Na2LiSb (Fm-3m) / DFT-PBEsol (remark: doubtful: the cell and its end members may not have kept one structure) / energy of mixing from Li3Sb and Na3Sb in the Fm-3m structure: 107.2 meV/atom